DFT results

* cubic diamond (C), Vac(C)–Vac(C), charge +1, spin 1/2, about Cs symmetry, nucleus: C with 4 C at 1.54 to 1.57 Å, 2.44 Å from the atom with the most spin, mean of 2 alike: HSE06 (remark: may be spin-contaminated) principal ¹³C hyperfine value (smallest in size) 17.7 MHz, principal ¹³C hyperfine value (middle in size) 17.8 MHz, principal ¹³C hyperfine value (largest in size) 26.5 MHz, core-polarization part of the isotropic ¹³C hyperfine coupling -2.63 MHz
* 4H-SiC (P6₃mc), As(Si)–Oᵢ, 4H polytype, charge 0, spin 1/2, on the quasi-cubic site of Si, about C1 symmetry, nucleus: C with 4 Si at 1.86 to 1.88 Å, 1.86 Å from the atom with the most spin: HSE06 (remark: this charge is never the stable one; probably depends on the cell's size; rough, as it's sensitive to the k-mesh) principal ¹³C hyperfine value (smallest in size) 46.6 MHz, principal ¹³C hyperfine value (middle in size) 46.8 MHz, principal ¹³C hyperfine value (largest in size) 47.4 MHz, core-polarization part of the isotropic ¹³C hyperfine coupling 1.96 MHz